DFT results

[r²SCAN] NaScP2S6 (space group Fdd2), at 600 K: median phonon group velocity (heat-carrying modes, minimum-κ direction) = 1.3 km/s, median relaxation time τ of the heat carriers in the most thermally resistive direction = 3.4 ps
[r²SCAN] Ag2CuF6 (space group #14), at T = 300 K: median group velocity v_g of the heat carriers in the direction of maximum thermal conductivity = 1.5 km/s, median lifetime of heat-carrying phonons along the direction of highest thermal conductivity = 2.9 ps
[r²SCAN+rVV10] Nb3SBr7 (space group P3m1), at 600 K: median group velocity v_g of the heat carriers in the direction of maximum thermal conductivity = 2.0 km/s, median lifetime of heat-carrying phonons along the direction of highest thermal conductivity = 8.8 ps
[r²SCAN+rVV10] Sr2Ca2Sb2O (space group #139), at T = 600 K: median group velocity v_g of the heat carriers in the direction of maximum thermal conductivity = 2.1 km/s, median lifetime of heat-carrying phonons along the direction of highest thermal conductivity = 4.8 ps
[r²SCAN] Y2CuP2O (space group #12), at T = 300 K: median group velocity v_g of the heat carriers in the direction of maximum thermal conductivity = 2.3 km/s, median lifetime of heat-carrying phonons along the direction of highest thermal conductivity = 7.8 ps
[r²SCAN] As2O5 (space group #92), at T = 600 K: median group velocity v_g of the heat carriers in the direction of maximum thermal conductivity = 2.7 km/s, median lifetime of heat-carrying phonons along the direction of highest thermal conductivity = 2.3 ps
[r²SCAN+U] Na2NiO2 (space group #36), at T = 600 K: median group velocity v_g of the heat carriers in the direction of maximum thermal conductivity = 3.9 km/s, median lifetime of heat-carrying phonons along the direction of highest thermal conductivity = 1.2 ps
[r²SCAN+U+rVV10] α-VTeO4, at T = 300 K: median phonon group velocity (heat-carrying modes, minimum-κ direction) = 1.4 km/s, median relaxation time τ of the heat carriers in the most thermally resistive direction = 8.3 ps
[r²SCAN] MgB2O4 (space group #15), at T = 300 K: median group velocity v_g of the heat carriers in the direction of maximum thermal conductivity = 4.8 km/s, median lifetime of heat-carrying phonons along the direction of highest thermal conductivity = 5.5 ps
[r²SCAN+rVV10] MoSeS (space group #164), at T = 300 K: median phonon group velocity (heat-carrying modes, minimum-κ direction) = 1.6 km/s, median relaxation time τ of the heat carriers in the most thermally resistive direction = 110 ps
[r²SCAN+rVV10] Ba3BiO3Cl3 (space group #62), at T = 300 K: median phonon group velocity (heat-carrying modes, minimum-κ direction) = 0.97 km/s, median relaxation time τ of the heat carriers in the most thermally resistive direction = 12 ps
[r²SCAN+U] MnSiO3 (space group Pbcn), at 600 K: median group velocity v_g of the heat carriers in the direction of maximum thermal conductivity = 2.3 km/s, median lifetime of heat-carrying phonons along the direction of highest thermal conductivity = 0.30 ps
[r²SCAN+rVV10] RbAgZrSeS2 (space group #11), at T = 300 K: median phonon group velocity (heat-carrying modes, minimum-κ direction) = 1.4 km/s, median relaxation time τ of the heat carriers in the most thermally resistive direction = 21 ps
[r²SCAN] YbHCl (space group #129), at T = 300 K: median phonon group velocity (heat-carrying modes, minimum-κ direction) = 1.4 km/s, median relaxation time τ of the heat carriers in the most thermally resistive direction = 13 ps
[r²SCAN] Ba2RuO2Se2 (space group C2/m), at 300 K: median phonon group velocity (heat-carrying modes, minimum-κ direction) = 1.4 km/s, median relaxation time τ of the heat carriers in the most thermally resistive direction = 35 ps
[r²SCAN+U+rVV10] CrI3 (space group R-3), at 300 K: median phonon group velocity (heat-carrying modes, minimum-κ direction) = 1.0 km/s, median relaxation time τ of the heat carriers in the most thermally resistive direction = 25 ps